compound & symmetry & method & formation energy per atom [eV atom⁻¹] \\
\hline
monoclinic PtAu5 & C2/m, #12 & r2SCAN & 0.01 \\
Ra5Si2N6 & P212121 & r2SCAN & -0.90 \\
monoclinic MgHf15Ge16 & Cm, #8 & r2SCAN & -0.63 \\
tetragonal KCd2Sb2 & P4/nmm, #129 & r²SCAN+rVV10 & -0.33 \\
bcc lithium & - & r2SCAN & 0.00 \\
BaCu7Ga6 & Ibam & r2SCAN & -0.27 \\
orthorhombic MoAlGe & F222, #22 & r2SCAN & -0.24 \\
Dy2BiFeO7 & Imma & r²SCAN+U & -2.56 \\